Simulation summary

We ran PBEsol on monoclinic Ni3CoCa2 in C2/m (with the lattice vectors of Ca2CoPt3) and found that its computed bandgap is 0.00 eV.
We ran HSE06+D3(BJ) on rhombohedral Ag2S3 in R-3m (at a pressure of 7.5 GPa) and found that its computed bandgap is 0.00 eV.
We ran RS-DDH on Ga2Se3S2 in Cm and found that its computed bandgap is 2.68 eV.
When monoclinic Mo2As3 in C2/m (biaxially strained by +1.6% in the (001) plane) is calculated with HSE06, the computed bandgap is 0.00 eV.
When cubic Ir7Fe in Fm-3m is calculated with BEEF-vdW (remark: not the ground state), the computed bandgap is 0.00 eV.
When monoclinic bismuth selenobromide in P21/m (with the lattice vectors of BiSeI) is calculated with MVS, the computed bandgap is 1.95 eV. Measurements on unstrained BiSeBr (Pnma) find an optical gap of 1.5 eV (light polarised E parallel to c).
When La4Ru4AlGa in C2 (+2.4% biaxial strain in the (100) plane, other dimensions held) is calculated with HSE06, the computed bandgap is 0.00 eV.
We ran HSE06 on AgCuSnTe3 in P21/m (+0.8% uniaxial strain along [100]) and found that its computed bandgap is 0.00 eV.
When orthorhombic AlInAsSb in Pmc21 is calculated with r2SCANh, the computed bandgap is 1.10 eV.
We ran AM05 on rhombohedral MoCuF6 in R-3 and found that its computed bandgap is 0.00 eV.
We ran PBEsol+DMFT on trigonal Pt2Co4Fe2Mn in P3m1 and found that its computed bandgap is 0.00 eV.
We ran HSEsol on tetragonal Fe5ZrSc4 in P4/mmm (at a pressure of 2 GPa) and found that its computed bandgap is 0.00 eV.
We ran r2SCAN on CaCdTi4O8 in Amm2 (on the lattice of CaMgTi4O8) and found that its computed bandgap is 0.00 eV.
We ran r2SCAN-L on monoclinic TaZr2S5Te in Cm and found that its computed bandgap is 0.00 eV.
We ran HSE06 on monoclinic Si4H8N2S2 in C2/c (-3% biaxial strain in (100), no Poisson relaxation) and found that its computed bandgap is 4.29 eV.
We ran LDA on hexagonal Ga2Sc3Na3N6 in P-6 (biaxially strained by +1.6% in the (0001) plane) and found that its computed bandgap is 0.00 eV.
When CaMgGe in P-62m (+2.4% uniaxial strain along [0001]) is calculated with SOGGA11, the computed bandgap is 0.18 eV.
When hexagonal In2Lu in P6/mmm is calculated with LDA, the computed bandgap is 0.00 eV.
We ran HSE06+D3(BJ) on triclinic C32H30O8S2 in P-1 and found that its computed bandgap is 1.20 eV.
When rhombohedral Sn2SrBaH12 in R-3m is calculated with PBEsol, the computed bandgap is 0.85 eV.
When tetragonal Cs2TeO2F4 in I4/mmm is calculated with B3PW91, the computed bandgap is 5.62 eV.
When orthorhombic scandium disilicide in Cmcm (+3% shear deformation between [010] and [100]) is calculated with r2SCAN, the computed bandgap is 0.00 eV.
When trigonal GaGeP in P3m1 is calculated with OFR2, the computed bandgap is 0.89 eV.
When tetragonal AlSnFe in I4mm is calculated with MGGAC, the computed bandgap is 0.00 eV.